A molybdenum dopant on an aluminum site in alpha-Al2O3 (Q = +1, S = 1, ~C1) was studied in HSE06, where its summed spin population Σρ(Al) equals 0.04 electrons, its summed spin population Σρ(Mo) equals 1.58 electrons and its summed spin population Σρ(O) equals 0.38 electrons.
Within PBEsol on HSE06 geometries, the vacancy-hafnium pair (V_N–Hf_Al) in wurtzite AlN (P63mc) (net charge +1, electron spin 1/2, roughly Cs local symmetry) is found to have a summed spin population Σρ(Al) of 0.40 electrons, a summed spin population Σρ(Hf) of 0.33 electrons and a summed spin population Σρ(N) of 0.27 electrons.